Computed values

| formula | space group | case | functional | remark | result |
|---|---|---|---|---|---|
| Ru3Sb4 | C2/m | +2.25% uniaxial strain along [010] | DFT (PBEsol) | - | electronic density of states near the Fermi level (within about 0.2 eV) 0.589 states/eV per atom; ΔE vs. the undeformed cell 3.483 meV/atom; uniaxial stress σ (positive in tension) 2.632 GPa |
| Cd2 S1 Te1 | R-3m | - | DFT (PBE) | - | electronic density of states near the Fermi level (within about 0.2 eV) 0.244 states/eV per atom; average band velocity magnitude at EF 5.241 10⁵ m/s |
| Mo1 N3 Ti1 V1 | P3m1 | at 6 GPa | DFT (LDA) | - | electronic density of states near the Fermi level (within about 0.2 eV) 0.492 states/eV per atom |
| Co1 Mo1 Ti1 | Ima2 | +1.2% biaxial strain in the (100) plane | r2SCAN+rVV10 | - | electronic density of states near the Fermi level (within about 0.2 eV) 1.008 states/eV per atom; ΔE vs. the undeformed cell 4.664 meV/atom; direction-averaged in-plane stress σip (positive for tension) 4.456 GPa |
| C4 Hf2 Nb1 V1 | Pmmm | -2% biaxial strain in the (001) plane | DFT (PBEsol) | - | electronic density of states near the Fermi level (within about 0.2 eV) 0.361 states/eV per atom; ΔE vs. the undeformed cell 18.16 meV/atom; direction-averaged in-plane stress σip (positive for tension) -13.01 GPa |
| HfGe | Fm-3m | - | SCAN | - | electronic density of states near the Fermi level (within about 0.2 eV) 0.245 states/eV per atom; average band velocity magnitude at EF 5.059 10⁵ m/s |
| Bi2 Ga1 In1 | R3m | on the lattice of InGaSb2 | DFT (LDA) | - | electronic density of states near the Fermi level (within about 0.2 eV) 0.083 states/eV per atom |
| C2 Nb1 Ti1 | R-3m | +1.8% shear strain between [1-100] and [11-20] | LAK | - | electronic density of states near the Fermi level (within about 0.2 eV) 0.294 states/eV per atom; average band velocity magnitude at EF 6.663 10⁵ m/s |
| TaNb3VN5 | Cm | -1.2% biaxial strain in the (001) plane | DFT (PBEsol) | - | electronic density of states near the Fermi level (within about 0.2 eV) 0.131 states/eV per atom; ΔE vs. the undeformed cell 7.021 meV/atom; direction-averaged in-plane stress σip (positive for tension) -9.124 GPa |
| Pd3 Pt3 Si2 | Pmmm | - | DFT (r2SCAN) | - | electronic density of states near the Fermi level (within about 0.2 eV) 0.316 states/eV per atom |
| Hf1 Si2 Ti1 | Cmmm | at 20 GPa | RPBE | - | electronic density of states near the Fermi level (within about 0.2 eV) 0.436 states/eV per atom |
| Ge1 Ir1 Ru1 Si1 | P4mm | -0.5% biaxial strain in the (001) plane | DFT (PBE) | - | electronic density of states near the Fermi level (within about 0.2 eV) 0.466 states/eV per atom; average band velocity magnitude at EF 5.073 10⁵ m/s; ΔE vs. the undeformed cell 0.482 meV/atom; direction-averaged in-plane stress σip (positive for tension) -1.583 GPa |
| VS2 (vanadium disulfide) | - | two-dimensional crystal, +1.2% biaxial strain in its plane | DFT (PBEsol) | doubtful | electronic density of states near the Fermi level (within about 0.2 eV) 0.749 states/eV per atom; maximum atom-resolved spin moment 0.146 Bohr magnetons |
| As2 B3 Ga1 Sb2 | P3m1 | -0.8% uniaxial strain along [0001] | DFT (PBE) | - | electronic density of states near the Fermi level (within about 0.2 eV) 0.046 states/eV per atom |
| Co1 Fe1 P1 | Amm2 | - | DFT (PBE) | - | electronic density of states near the Fermi level (within about 0.2 eV) 0.525 states/eV per atom; spin polarization near EF -66.68 %; maximum atom-resolved spin moment 1.974 Bohr magnetons |
| Mo1 P4 Ta2 W1 | Pmm2 | +1% uniaxial strain along [100], other dimensions held | SCAN | - | electronic density of states near the Fermi level (within about 0.2 eV) 0.434 states/eV per atom |